First-principles data

Formula	Case	Method	Remark	Shortest bond from adsorbate Cl to surface Hf [Å]	Shortest bond from adsorbate Zr to surface O [Å]	Largest adsorption-induced change in Zr-Cl bond length [Å]
ZrCl4 adsorbed on bare monoclinic HfO2(-111)	coverage 0.76 per nm², intact	r2SCAN+rVV10	partly dissociated, with a bond stretched by over 18%	2.73	1.99	0.502